Calculated properties

Cu(111) (clean surface), reaction triazole → C2H2N3* + H* (by N-H scission; triazole = 1,2,4-triazole), cell footprint 0.88 nm² by r2SCAN+rVV10 (remark: this method missed its lab check on barriers) -> activation barrier (from the adsorbed state) 0.99 eV, transition-state energy (relative to the separated reactants) 0.03 eV
CH3F adsorbate on a Mo/Si-terminated (110) slab of tetragonal MoSi2 by r2SCAN+rVV10//rev-vdW-DF2 (remark: the same calculation in rev-vdW-DF2 missed its lab check) -> adsorption energy (negative if bound) -0.51 eV, formation energy (against CH4(g), HF(g) and H2(g)) 0.69 eV
Sr-doped ferroelectric HfO2 (Pca21, 6.25% cation substitution, 3.12% of O sites vacant for charge compensation) with dopants filling adjacent (001) cation planes one after another, supercell of Hf30Sr2O62, σij = 0 for all components by r²SCAN -> mean static permittivity (at fixed strain) 22.9, static permittivity along the long axis a (at fixed strain) 20.5, static permittivity along b (at fixed strain) 23.4, static permittivity along the polar axis c (at fixed strain) 24.7
O vacancy in the vicinity of the a-In3GaZn2O8/a-HfO2 interface, mixed Hf/Zn coordination (2 Hf, 1 Zn), 0.1 Å inside a-HfO2 from interface 1 by HSE (remark: one site in one model; one charge is only metastable; not converged with the cell's size; a lower structure may be missing; this method missed its lab check; includes rebonding) -> mass-weighted displacement ΔQ between the charge states (+2/0) 15.2 amu^½ Å
the aqueous cleavage of the Si-O bond of SiF3-OSi(CH3)3 (a cluster model of a silylated oxide or low-k film) by water (helped by H3PO4), 3 further explicit waters, etchant at 1 mol/L, associative path by r2SCAN-D4/SMD//B3LYP-D4 (remark: this method missed its lab check) -> Gibbs energy barrier at 25 °C (largest rise from the reactants or any minimum reached first) 53.3 kJ/mol, log10 of the Eyring rate per bond in s⁻¹ (25 °C, 1 mol/L of etchant) 3.5
the gas-phase dissociative electron attachment e⁻ + Si(SiH3)F3 → SiF3⁻ + SiH3 by r2SCAN-D4//ωB97X-D3(BJ) (remark: not checked against measurements) -> thermochemical threshold energy at 0 K 1.12 eV
InGaZnO4 (amorphous), O atom (of a hydroxyl; neighbours Zn at 2.07 Å (which has 5 O), Zn at 2.09 Å (5 O), In at 2.26 Å (7 O); H at 0.988 Å; 0.99 Å from the defect) at interstitial H (charge +1; as a hydroxyl; nearest metals Zn at 2.2 Å, Zn at 2.4 Å, Zn at 2.7 Å, In at 2.7 Å and In at 2.9 Å) by r²SCAN (remark: not checked against measurements; a learned potential made the glass; without the cell's charged background, about 0.2 eV higher per unit of positive charge; with the core hole its sign may differ) -> initial-state O 1s binding-energy shift (relative to its element's mean in the defect-free film) 0.22 eV, initial-state O 1s binding-energy shift (relative to the same atom without the defect) 1.00 eV
the reaction SiHN(C(CH3)(NCH3))(CH3)* → Me-amd* + SiH* on Ru(10-15), Me-amd: N,N'-dimethylacetamidinate by RPBE//rev-vdW-DF2 (remark: a lower path, on which other bonds change too, may exist) -> activation barrier from the adsorbed reactant 0.84 eV
gaseous NiCl2(cod), name: dichloro(1,5-cyclooctadiene)nickel by PBE0-D3(BJ)//ωB97X-D3(BJ) (remark: not checked against measurements) -> vertical ionization energy 8.90 eV, adiabatic ionization energy (the cation is rearranged) 8.25 eV, vertical electron affinity 1.78 eV, adiabatic electron affinity 2.19 eV
amorphous In-Ga-Zn oxide (In:Ga:Zn = 1:2:1), In atom (neighbours O at 2.07, 2.11, 2.13, 2.17 and 2.23 Å; nearest metal Ga at 3.09 Å; 5.04 Å from the defect) at an O vacancy holding one H (charge 0; as H on metal; the missing O was bonded to 3 In and 1 Ga; nearest metals Ga at 2.2 Å, In at 2.4 Å, In at 2.5 Å, In at 2.6 Å and Zn at 3.1 Å) by HSE06 on r2SCAN geometries (remark: not checked against measurements; a learned potential made the glass; it may ionize in a larger cell; this method's Ga and In couplings were 30 to 70% too small in two measured radicals; the isotropic part lacks core polarization; this form is never the stable one in HSE06) -> isotropic ¹¹⁵In hyperfine coupling 79.0 MHz, principal ¹¹⁵In hyperfine value (smallest in size) 78.0 MHz, principal ¹¹⁵In hyperfine value (middle in size) 79.0 MHz, principal ¹¹⁵In hyperfine value (largest in size) 80.0 MHz
the aqueous cleavage of the Ge-Si bond of GeH(SiH3)2-SiH3 (a cluster model of SiGe) by HF, 3 further explicit waters, etchant at 1 mol/L, direct path with no adduct by B3LYP-D4/C-PCM (remark: this method missed its lab check; ωB97M-V's barriers for Ge and SiGe are far above those from measured etch rates) -> Gibbs energy rise at 25 °C (between the two points that set ωB97M-V's barrier) 191.9 kJ/mol
gas-phase dissociative electron attachment e⁻ + GeCl(OEt) → GeCl⁻ + OEt by B2GP-PLYP-D3(BJ)//ωB97X-D3(BJ) (remark: not checked against measurements; a structure keeps a stray imaginary mode) -> thermochemical threshold energy at 0 K 2.76 eV
diffusion of the Cu vacancy along the metastable form of the coincidence interface of Al-terminated θ-CuAl2(001) with N-terminated WC-type TaN(0001), commensurate 3:15 interface supercell, rotated 15°, TaN strained 0.1%/-3.7% by r²SCAN (remark: this method missed its lab check; an idealized interface; the clean interface may be only metastable; a lower structure may exist) -> segregation energy from the same defect in bulk CuAl2 (negative if bound) -0.99 eV
ferroelectric t-BaTiO3(001) (P4mm) between (001)-oriented palladium plates with no voltage across them, 17 cation planes thick, ending in TiO2, fcc Pd strained to fit the film, abrupt single-domain model, at the interface that the polarization points toward by r2SCAN+rVV10 (remark: not checked against measurements) -> areal density of contacts from the film's O to the electrode's Pd 12.7 per nm², shortest length of contacts from the film's O to the electrode's Pd 2.14 Å, mean length of contacts from the film's O to the electrode's Pd 2.14 Å, areal density of contacts from the film's Ti to the electrode's Pd 25.4 per nm², shortest length of contacts from the film's Ti to the electrode's Pd 2.85 Å, mean length of contacts from the film's Ti to the electrode's Pd 2.85 Å
Si0.5Ge0.5(100)-(2×1), with one H on each dimer atom, etch step (*Ge)2(*SiH)GeH + F(g) → (*Ge)2(*SiH)Ge• + HF(g) (F• taking H), 1.22 nm² cell by RPBE//r2SCAN+rVV10 (remark: r2SCAN+rVV10 missed its lab check on barriers; no saddle was found; one random arrangement of the alloy; semilocal DFT tends to lower or remove radicals' barriers) -> overall barrier (largest rise from any state to a later one, desorption included) 0.00 eV
Al3Ta film grown by thermal ALD from sequential TaI5 and Al(C2H5)3 exposures, in that order, on Al-terminated Al3Ta(110), doses: 10 Pa for 2 s then 100 Pa for 10 s, with 5 s purges by a mean-field microkinetic model on optB88-vdW//rev-vdW-DF2 (worse than guessing on published processes) (remark: this model missed its lab check; growth from the precursor alone may be false; no growth of Al3Ta; that may be false, as this functional puts deposition too far uphill; not yet steady) -> net Al growth per cycle (100 °C) -0.045 atoms/nm², net Ta growth per cycle (100 °C) 0.028 atoms/nm²
aqueous cleavage of the In-O bond of In(OH)2(H2O)-OSn(OH)3 (a cluster model of an oxide of In, Ga, Zn or Sn, such as IGZO or ITO) by OH⁻, 3 extra explicit H2O, [etchant] = 1 M, hydrolysis pathway by r2SCAN-D4/SMD//B3LYP-D4 (remark: this method missed its lab check; the metal has fewer neighbors than in many solids, so may react far more easily than its film; the metal may hold too few waters; ωB97M-V's barriers on metals are below measured ones; forms with a further bridge, which can be much lower, were left out) -> Gibbs energy barrier at 25 °C (largest rise from the reactants or any minimum reached first) 41.8 kJ/mol, log10 of the Eyring rate per bond in s⁻¹ (25 °C, 1 mol/L of etchant) 5.5
bare Rh(111) slab, C atom (bonded to 3 H and Si; C-Si 1.89 Å) of intact adsorbed SiMe3(NHSiMe3), θ = 1.01 nm⁻² by r2SCAN+rVV10 (remark: at best metastable, as a reacted form is lower) -> shortest bond length C-H 1.09 Å, longest bond length C-H 1.13 Å, height above the adsorbate-free surface's top heavy atom 2.7 Å
the aqueous cleavage of the Si-O bond of Si(OH)3-OSi(OH)3 (a cluster model of SiO2) by water (helped by acetic acid), 3 further explicit waters, etchant at 1 mol/L, an alternative to the lowest path found, associative path by r2SCAN-D4/SMD//B3LYP-D4 (remark: this method missed its lab check) -> Gibbs energy barrier at 25 °C (largest rise from the reactants or any minimum reached first) 73.9 kJ/mol
hydroxylated α-Al2O3(0001) surface with 15.3 bridging OH groups per nm², O atom (in CH3O3S, which has no bond to the surface; bonded to S; accepting 2 H bonds from O) of reacted MeSO3H (split into CH3O3S (with no bond to the surface) and H (on O)), θ = 0.73 nm⁻² by r2SCAN ΔSCF on r2SCAN+rVV10 geometries (remark: its lab check passed, but had no case like this; other products may be lower) -> core-level O 1s binding energy (from the vacuum level of the adsorbate-free surface, calibrated to one measured line) 536.14 eV, core-level O 1s binding-energy shift (relative to the substrate's own line) 1.90 eV, initial-state part of the O 1s shift (relative to the substrate's own line) 1.40 eV, final-state (screening) part of the O 1s shift (relative to the substrate's own line) 0.50 eV
O vacancy in the vicinity of the a-InGaZnO4/a-Al2O3 interface, mixed Al/Ga coordination (2 Al, 1 Ga), 1.2 Å inside a-Al2O3 from interface 1 by r²SCAN (remark: one site in one model; one charge is only metastable; includes a wider rearrangement of the stack; not converged with the cell's size; a lower structure may be missing; the same calculation in HSE06 missed its lab check) -> transition level above valence band of amorphous InGaZnO4 (+2/+1) 3.09 eV, transition level above valence band of amorphous InGaZnO4 (+2/0) 2.30 eV
NbCl2(a) + H(a) → NbCl(a) + HCl(a) on NbSi2(10-12) (Si-terminated) by rev-vdW-DF2 (remark: this method puts whole depositions too far uphill; the surface itself rearranges) -> reaction energy (each species adsorbed separately) 1.54 eV
the gas-phase dissociative electron attachment e⁻ + AlMe(Me-amd) → Al(Me-amd) + CH3⁻, Me-amd: N,N'-dimethylacetamidinato by CCSD(T)//ωB97X-D3(BJ) (remark: not checked against measurements) -> thermochemical threshold energy at 0 K 1.95 eV
Si42C10O64 model of amorphous silicon oxycarbide containing 9 at.% carbon and no hydrogen, reaction Si-O + HF → Si-F + H-O of one molecule with one Si-O bond, at a typical Si–O–Si linkage of 122°, breaking bond 1.61 Å, target Si bonded to 4 O, leaving O to 2 Si by r2SCAN on r2SCAN+rVV10 geometries (remark: barely checked against measurements; the glass is a bond-switching model; probably about 0.2 eV too low, to judge by coupled cluster on molecules; the attacked bond doesn't fully break) -> transition-state energy (relative to the free gas and the empty glass) 0.89 eV, activation barrier (from the molecule's lowest state beside the bond) 1.22 eV